DFT results

Formula	Symmetry	Functional	Result
rhombohedral CsLuGeS₄	R3̄, #148	r2SCAN+rVV10	shear modulus G 9 GPa; Young's modulus 26 GPa
triclinic AgMgF₅	P1̄, #2	r²SCAN	cell volume per atom 13 Å3/atom